First-principles data

1. wurtzite ZnO(10-10), initially bare, with O replaced by 2 F at 0.7 per nm², recoil ejection of ZnF from the surface, 8.314 eV recoil along the outward surface normal applied to ZnF as a unit, bridging ligands included, 2 Zn-O, 1 Zn-F and 1 F-Zn surface bonds, Zn 1.36 Å beneath the topmost atom, 1.34 nm² supercell, T = 0 K, single MD trajectory: r2SCAN molecular dynamics PE gain (t = 13.54 fs) 1.11 eV, PE gain (t = 24.92 fs) 2.39 eV, PE gain (t = 40.88 fs) 4.08 eV, PE gain (t = 62.09 fs) 5.50 eV, PE gain (t = 88.87 fs) 5.93 eV, PE gain (t = 124.86 fs) 6.07 eV
2. a-GaZnO (Ga:Zn = 1:5), O atom (bonded to 1 Ga and 3 Zn; 3.39 Å from the defect) at an O vacancy holding two H (charge +2; as one H on metal and a hydroxyl; the missing O was bonded to 4 Zn; nearest metals Zn at 1.9 Å, Zn at 1.9 Å, Zn at 2.3 Å, Zn at 2.9 Å and Zn at 3.1 Å): HSE06 on r2SCAN geometries (remark: such values missed their lab check; a learned potential made the glass) ¹⁷O C_Q -2.59 MHz
3. 4H-SiC, hydrogen–oxygen complex (H_i–O_i), spin-polarized, total moment 1 μB at charge state 0 and 0 μB at charge state -1, not the lowest-energy structure but a metastable one at charge state 0: r2SCAN (remark: one charge is never the lowest (negative U); this method missed its lab check) trap level E_t − E_v (-/0) 0.38 eV, trap depth E_c − E_t (-/0) 2.22 eV
4. rutile TiO2 (space group P42/mnm), Ni on Ti's site, charge +1, spin 1/2, about C1 symmetry, nucleus: O with 1 Ni at 1.88 Å and 2 Ti at 1.90 to 2.10 Å, 2.6 Å from the atom with the most spin: DD-PBE0 on HSE06 geometries (remark: this charge is never the stable one; the ground state is unsure) isotropic hyperfine parameter a for ¹⁷O -4.15 MHz, anisotropic ¹⁷O hyperfine coupling constant b (A∥ = a + 2b) -5.90 MHz, ¹⁷O quadrupole coupling constant -7.28 MHz, atomic spin population (Voronoi partitioning) 0.028 electrons
5. β-Si3N4(0001) surface terminated with 6.0 NH2 and 6.0 NH per nm², band of the less bonded N-H stretch of hydrogen-bonded NH2 bonded to Hf and Si (one mode per cell) at the reacting site after the step N-HfCl3* + NH3 → N-HfCl2(NH2)* + HCl (earlier: HfCl4 binds at N-H and loses Cl as HCl), supercell cross-section 1.5 nm²: r2SCAN+rVV10 (remark: such values missed their lab check in r2SCAN+rVV10; the product may have lower forms; rough for a hydrogen-bonded group) anharmonic wavenumber estimated from a Morse potential 3357 cm⁻¹
6. monoclinic HfO2 (space group P21/c, monoclinic), nitrogen–tin complex (N_O–Sn_Hf), charge +2, spin 1/2, on the O site with 3 Hf at a mean 2.08 Å, about C1 symmetry, nucleus: Hf with 6 O at 2.05 to 2.23 Å and 1 N at 2.24 Å, 2.24 Å from the atom with the most spin: HSE06 (remark: the isotropic part lacks core polarization) Hf-177 isotropic HFCC -15.5 MHz, axial part (A∥ − A_iso)/2 of the ¹⁷⁷Hf hyperfine tensor -0.83 MHz
7. rutile GeO2 (space group P42/mnm, tetragonal), molybdenum atom occupying a germanium lattice site, N↑ − N↓ equivalent to 1 μB at q = +1 and 2 μB at q = 0: r2SCAN (remark: such barriers missed their lab check, and real ones can be far lower) electron capture barrier E_b (classical, CCD, initial charge state q = +1) 0.00 eV, Marcus-theory energy barrier to electron capture, initial charge +1 0.00 eV, classical activation energy for hole capture at charge 0, from the CC diagram 0.35 eV, nonradiative hole capture barrier in the Marcus approximation, charge state 0 before capture 0.33 eV
8. gaseous Ru(PF3)5, name: pentakis(trifluorophosphine)ruthenium: binary-encounter-Bethe (BEB) theory on Hartree-Fock orbitals with an ωB97M-V threshold (remark: not checked against measurements) total ionization cross section at an incident electron energy of 70 eV 25.8 Å², total ionization cross section at an incident electron energy of 100 eV 27.9 Å², total ionization cross section at an incident electron energy of 200 eV 25.7 Å², total ionization cross section at an incident electron energy of 500 eV 17.0 Å², total ionization cross section at an incident electron energy of 1000 eV 10.9 Å²
9. monoclinic Ga2O3, chlorine–sulfur complex (Cl_O–S_O), charge +1, on the O site with 3 Ga at 1.84 to 1.94 Å, atom: S with 3 Ga at 2.18 to 2.29 Å and 2 O at 2.81 Å, part of the defect: PBEsol ΔSCF on r2SCAN geometries (remark: such values missed their lab check, which had only other elements) S 2p core-level binding energy shift relative to substitutional S on the O site in charge state 0 0.37 eV
10. a-InZnO (In:Zn = 1:3), O atom (bonded to 2 In and 2 Zn; 3.34 Å from the defect) at interstitial H (charge +1; as a hydroxyl; nearest metals Zn at 2.4 Å, In at 2.5 Å, Zn at 2.5 Å, In at 2.6 Å and Zn at 3.0 Å): r2SCAN (remark: such values missed their lab check; a learned potential made the glass) ¹⁷O C_Q 1.23 MHz, EFG asymmetry parameter η 0.72
11. Al2SbAs (space group P-4m2, tetragonal), boron in an interstitial position, ordered phase of the alloy: HSE06 (remark: a lower state may be missing; spin-orbit coupling matters here, and is left out; this method missed its lab check) trap level E_t − E_v (0/+) 0.59 eV, trap depth E_c − E_t (0/+) 0.76 eV, trap level E_t − E_v (-/0) 1.09 eV, trap depth E_c − E_t (-/0) 0.25 eV
12. CH3OH(ads) → CH3O(ads) + H(ads) on Mo(110) at a Cl precoverage of 8.9 nm⁻², cell cross-section 1.12 nm^2: harmonic transition-state theory on RPBE//rev-vdW-DF2 log₁₀ of the reaction probability per gas-surface collision at 300 °C, without blocking by the layer -18.2